SrSnS2F (P4/nmm), (100) surface, 7.8 Å film by DFT (PBEsol) → ionization energy 5.14 eV
CuC₄N₂H₄Cl₂ (C2/m, #12), two-dimensional (2D) nanosheet, layer count 3 by rVV10 → hole mass (harmonic mean over directions) 1.718 m_e, largest spin moment on one atom 0.543 μB